According to r2SCAN+rVV10, the reaction H* + H* → H2(g) (recombinative desorption) at two bonded surface atoms (Ga-H and N-H) on otherwise clean GaN(11-20) (1.14 nm² cell) (remark: not checked against measurements) has a reaction energy (to the separated products) of 1.23 eV, a reaction energy (to the adsorbed products, before desorption) of 1.08 eV and a desorption energy of the gaseous product of 0.15 eV.